Formula & Symmetry & Case & Functional & Remark & Result & experiment \\
\hline
tetragonal (P42/nmc) Hf0.5Zr0.5O2:Sc with Sc at a cation-site fraction of 6.25% and compensating V_O at an O-site fraction of 1.56% & - & εxx = εyy = -3% referred to the polar phase's (001) plane, this phase's own lowest-energy orientation, one SQS realization, Hf15Zr15Sc2O63 & r²SCAN+rVV10 & this method missed its lab check & energy relative to the polar o-phase (Pca2_1) film -2.1 meV per formula unit & - \\
an adlayer of TaCp on Si-terminated TaSi2(10-12) & - & 2.04 nm² cell & rev-vdW-DF2 & not checked against measurements; a forced packing, past saturation & ΔEf per adsorbate at 3.9 nm^-2 vs. Ta(s), CH4(g), H2(g), mean 4.51 eV & - \\
electron-attachment-induced cleavage of vapor-phase WCl(NH2) into neutral W(NH2) and the atomic chlorine anion & - & - & ωB97M-V//ωB97X-D3(BJ) & not checked against measurements; a ground state's spin is unsure & thermochemical onset at 0 K 0.92 eV & - \\
reaction cyclo[CH2CH2CH2CH2CHCH]* → cyclo[CH2CH2CH2CHCHCH]* + H* on Si-terminated C49-TiSi2(021) (axes a < c < b) & - & - & rev-vdW-DF2 & not checked against measurements; the surface itself rearranges & ΔrE for separately adsorbed species 0.14 eV & - \\
B-tantalum pentoxide & - & Y_Ta defect & r²SCAN with HSE06 band edges + a polaron self-interaction correction & a charge may not be stable & zero-phonon transition energy for electron capture by the q = -1 defect 3.56 eV; lattice relaxation energy for electron capture by the -1 charge state 1.39 eV; avg. phonon energy (e⁻ capture at q = -1) 54 meV; lower bound on the HR factor for electron capture at charge -1 25.7; classical activation energy for non-radiative electron capture by a centre of charge -1 0.85 eV; free-to-bound emission linewidth at 300 K (electron capture in charge state -1) 0.73 eV & - \\
gas-phase reaction SbH2Ph → SbH2 + Ph & - & - & a collision-limit estimate on ωB97M(2)//PBE0-D3(BJ) & not checked against measurements & log10 of the upper-bound first-order rate constant (s⁻¹) in the high-pressure limit at 200 °C -13.8; log10 of the upper-bound first-order rate constant (s⁻¹) in the high-pressure limit at 300 °C -8.4; log10 of the upper-bound first-order rate constant (s⁻¹) in the high-pressure limit at 400 °C -4.5 & - \\
Rh adatom on a free-standing 1T-SnS2 monolayer with a nearest-neighbour S divacancy across the layer, one vacancy in the top and one in the bottom face & - & transition state for permeation through the layer & r²SCAN+rVV10 & - & distance from the sheet's mid-plane 0.37 Å; QTAIM charge of Rh -0.31 e; Hirshfeld spin moment of Rh 0.04 μ_B; N↑ − N↓ 1 μ_B; nearest-neighbour Rh–Sn distance 2.48 Å; nearest-neighbour Rh–S distance 2.53 Å & - \\
S substituting for one Ni atom at a depth of 0.3 Å in Ni/Si-terminated NiSi(111) & - & b < a < c setting, S relaxes off-site & r²SCAN+rVV10 on rescaled rev-vdW-DF2 geometries & the same calculation in rev-vdW-DF2 missed its lab check on pure metals & substitution energy with S referenced to gas-phase H2S minus H2 and Ni to ferromagnetic bulk Ni -0.16 eV; impurity segregation energy, E(this site) − E(same site type 4.0 Å deep) -3.38 eV & - \\
a shorted capacitor of tetragonal (P4mm) PbTiO3 (001) between Pt(001) electrodes & - & 17 cation planes thick, ending in TiO2, fcc Pt strained to fit the film, abrupt single-domain model, planes counted from the interface that the polarization points away from & r²SCAN+rVV10 & not checked against measurements & out-of-plane polar cation–anion displacement in cation layer 13 0.32 Å; out-of-plane polar cation–anion displacement in cation layer 14 0.42 Å; out-of-plane polar cation–anion displacement in cation layer 15 0.32 Å; out-of-plane polar cation–anion displacement in cation layer 16 0.38 Å; out-of-plane polar cation–anion displacement in cation layer 17 0.40 Å & - \\
gaseous HfI4 & - & 10 Pa in N2 diluent (100 Pa) & PBE0-D3(BJ) & not checked against measurements & log10 of the fraction of formula units in monomeric form at equilibrium at 100 °C 0.0; log10 of the fraction of formula units in monomeric form at equilibrium at 200 °C 0.0; log10 of the fraction of formula units in monomeric form at equilibrium at 300 °C 0.0; log10 of the fraction of formula units in monomeric form at equilibrium at 400 °C 0.0 & - \\
gas-phase reaction MoF5(NHMe) → MoF5 + NHMe & - & - & a collision-limit estimate on ωB97M-V//PBE0-D3(BJ) & not checked against measurements; unsure, as CCSD(T) disagrees & log10 of the upper-bound first-order rate constant (s⁻¹) in the high-pressure limit at 200 °C -1.4; log10 of the upper-bound first-order rate constant (s⁻¹) in the high-pressure limit at 300 °C 2.3; log10 of the upper-bound first-order rate constant (s⁻¹) in the high-pressure limit at 400 °C 4.9 & - \\
SiH on Mo(110) & - & - & rev-vdW-DF2 & this method missed its lab check & formation energy referenced to gas-phase SiH4 and H2 -1.50 eV & - \\
pair of neutral Ar and Sr atoms in vacuum & - & lowest state found, E(AB) − E(A) − E(B) & scalar-relativistic MP2 & not checked against measurements; less sure, as one determinant describes the pair poorly & E_int at R = 1.1 Å 98.10 eV & - \\
alpha-quartz silica & P3_221 & Cu_i defect, charge 0, spin 1/2, about C2 symmetry, nucleus: Cu with 2 O at 2.15 to 2.16 Å and 1 Si at 2.33 Å, part of the defect and with the most spin & r²SCAN on HSE06 geometries & not checked against measurements; this charge is never the stable one; the sign means little, as η is near 1 & copper-63 quadrupolar coupling constant 17.8 MHz & - \\
bilayer of WSSe (Se-W-S from the bottom) on MoSSe (Se-Mo-S from the bottom) midway between AbA BcB and AbA CaC stacking & - & sites labeled bottom to top, uppercase for anions and lowercase for cations, strained to the same lattice parameter & optB86b-vdW & not checked against measurements; sensitive to the choice of valence shells & energy relative to AbA BcB stacking 11.57 meV per unit cell; vertical distance between the nearest atomic planes of adjacent layers 3.226 Å & - \\
amorphous InGaZnO4 (cooled at 270 K/ps) & - & 12 O atoms (those within 4 Å of the defect) at an O vacancy holding one H (charge -1; as H on metal; the missing O was bonded to 1 In, 1 Ga and 2 Zn; nearest metals Ga at 1.9 Å, Zn at 2.4 Å, Zn at 2.5 Å, In at 2.9 Å and Ga at 3.4 Å) & DFT (r2SCAN) & not checked against measurements; a learned potential made the glass; it may ionize in a larger cell; metals trap two of the electrons, and in HSE06 such forms are almost never as stable as charge +1; without the cell's charged background, about 0.2 eV higher per unit of positive charge & average initial-state O 1s core-level binding energy shift relative to the same atoms in the defect-free structure 0.03 eV & - \\
ZrAl3 & I4/mmm & (101) surface, outer planes as cut: Zr/Al/Al/Al at depths of 0.0/0.5/1.0/1.5 Å, axes: 4.0 × 4.0 × 17.3 Å & optB88-vdW//rev-vdW-DF2 & not checked against measurements & WF 3.73 eV & ZrAl3 (phase not stated): work function = 3.31 eV (1400 K, approximate) \\
one Ir atom on suspended single-layer 1H-WS2 with one O substituting for S on the upper side & - & transition state for permeation through the layer & r²SCAN+rVV10 & - & vertical displacement from the sheet midplane, upward positive -0.12 Å; QTAIM charge of Ir 0.00 e; Hirshfeld spin moment of Ir 0.10 μ_B; N↑ − N↓ 1 μ_B; nearest-neighbour Ir–S distance 2.25 Å; nearest-neighbour Ir–W distance 2.38 Å & - \\
Cl substituting for Co at the coincidence interface of Si-terminated CoSi2(111) with two sheets of graphene & - & 1 solute per 1.10 nm², 3:7 surface-cell coincidence, twist 10.9°, graphene strain 0.1% and 0.1% & RPBE+D4 & the same calculation in r2SCAN missed its lab check; an idealized interface, with no sites tried inside the graphene & change in work of separation per solute atom (Rice-Wang model, solute left on the graphene surface, negative for embrittlement) 1.99 eV & - \\
gas-phase dissociation SiMe3(SMe)⁺ → SiMe3⁺ + SMe & - & - & ωB97M-V//ωB97X-D3(BJ) & not checked against measurements & fragmentation energy at 0 K 1.64 eV & - \\
the reaction CH3CCH* → CH3CC* + H* on Mo/N-terminated β-Mo2N(001) & - & - & harmonic transition-state theory on RPBE//rev-vdW-DF2 & - & log₁₀ of the forward rate constant kf (s⁻¹) at 200 °C 11.4; log₁₀ of the forward rate constant kf (s⁻¹) at 300 °C 11.9; log₁₀ of the forward rate constant kf (s⁻¹) at 400 °C 12.2; log₁₀(k_−1/s⁻¹), reverse step, per site with θ = 1 for each reacting adsorbate, T = 300 °C 8.3; log10 of the probability of reaction per surface impingement from the gas at 300 °C 0.0 & - \\
H2 on H-precovered Ru(0001) (13.8 H/nm²) & - & simulation cell of 1.02 nm² in the surface plane & optB88-vdW//rev-vdW-DF2 & the same calculation in rev-vdW-DF2 missed its lab check on clean surfaces & adsorption energy ΔE_ads (exothermic negative) -0.14 eV & - \\
S-decorated Σ9 [1-10] (221) symmetrical tilt GB in CsCl-type RuAl (S on Ru sites) & - & segregant areal density 1.25 nm^-2 & DFT (PBEsol) & not checked against measurements & lowest segregation energy relative to the same kind of site in bulk RuAl (negative if bound) -1.75 eV & - \\
amorphous In-Ga-O with In:Ga = 1:1 & - & In atom (bonded to 7 O; 3.96 Å from the defect) at an O vacancy (charge 0; the missing O was bonded to 1 In and 2 Ga; nearest metals Ga at 1.4 Å, Ga at 1.6 Å, In at 2.6 Å, In at 3.8 Å and In at 3.9 Å) & DFT (r2SCAN) & such values missed their lab check, which had only other elements; a learned potential made the glass & indium-115 quadrupolar coupling C_Q 241 MHz; ηQ 0.55 & - \\
hydroxylated m-ZrO2(-111) surface (4.5 bridging OH/nm²) & - & MoO2Cl2 adsorbed on a full inhibitor layer of acetylacetone (enol) (bound by Hacac + OH* → C5H7O2* + H2O; 3.0 per nm²), less one molecule per cell,, lateral cell area: 1.33 nm² & optB88-vdW//r²SCAN+rVV10 & not checked against measurements; the reference layer relaxed to a lower form & molecular adsorption energy (negative if bound) -1.37 eV & - \\
a Si dangling bond (backed by one Ge, one O and one Si) near the interface of HfO2/SiO2 on Si0.75Ge0.25(001) strained to Si & - & 0.6 Å into the Si0.75Ge0.25 from interface 1, the upper (001) face of Si0.75Ge0.25 against SiO2, total charge 0, reaction: Si-H → bare Si + H in a nearby bond & hybrid DFT (HSE06) & one path at one site in one model; this method missed its lab check & ΔE‡ (forward) 3.20 eV; reverse reaction barrier 0.85 eV; total-energy change from initial to final state 2.34 eV & - \\
amorphous In-Ga-Zn-O (In:Ga:Zn = 2:2:1) & - & O atom (neighbours Zn at 1.98 Å (which has 4 O), In at 2.11 Å (5 O), Zn at 2.12 Å (5 O), In at 2.27 Å (6 O)), defect-free, melt-quenched sample 4, broadened by 1 eV, energy scale aligned to the experimental peak of ZnO & r²SCAN with half a core hole & such values missed their lab check; a learned potential made the glass & O K-edge onset energy (σ = 0.25 Mb) 531.33 eV; O K-edge XAS centroid (528–548 eV) 538.80 eV; O K-edge XAS peak position (1st of 4 peaks) 534.0 eV; energy position of oxygen K-edge XANES peak 2 of 4 538.0 eV; hν at O K-edge XAS peak 3 of 4 543.0 eV; E_peak (O K-edge XAS, peak 4 of 4) 547.0 eV & - \\
antipolar Pbca-Hf0.5Zr0.5O2 with 6.25% of the host cations replaced by titanium & - & εxx = εyy = -2% referred to the polar phase's (001) plane, this phase's own lowest-energy orientation, one SQS realization, Hf15Zr15Ti2O64 & DFT (PBEsol) & not checked against measurements & shortest cell edge in the pseudocubic setting 4.914 Å; middle pseudocubic lattice parameter 5.129 Å; longest edge of the pseudocubic cell 5.219 Å & - \\
pristine Cu(111) & - & inhibitor layer of imidazole (bound by imidazole → C3H3N2* + ½ H2), lateral cell area: 1.48 nm² & r²SCAN+rVV10 & this method missed its lab check on layers' densities and losses & mean reaction energy of the molecules added between 0 and 0.7 per nm² -0.74 eV; mean reaction energy of the molecules added between 0.7 and 1.3 per nm² -0.69 eV; mean reaction energy of the molecules added between 1.3 and 2 per nm² -0.75 eV; mean reaction energy of the molecules added between 2 and 2.7 per nm² -0.54 eV; mean reaction energy of the molecules added between 2.7 and 3.4 per nm² -0.59 eV; mean reaction energy of the molecules added between 3.4 and 4 per nm² -0.58 eV & - \\
3C-silicon carbide & F-43m & La_Si defect, Δμi = 0 for all elements, relative to the elemental phases & r²SCAN with HSE06 band edges & not converged with the cell's size; not checked against measurements & energy of defect formation with the Fermi level at the gap centre 6.27 eV; preferred defect charge q with the electron chemical potential at mid-gap 0.00 e & - \\
HI(a) → H(a) + I(a) dissociation step on the Si-terminated (112) facet of tetragonal MoSi2 & - & - & optB88-vdW//rev-vdW-DF2 & not checked against measurements & ΔrE for separately adsorbed species -1.81 eV & - \\
PH3 on fluorinated monoclinic HfO2(001) with F_br at 7.6 nm⁻² & - & molecular adsorption, coverage 0.95 nm⁻² & HSE06-D3//r²SCAN+rVV10 & not checked against measurements; one of several forms of this termination; the surface is metastable, as it has a lower form & adsorbate binding energy Eb (more negative = stronger binding) -0.93 eV & - \\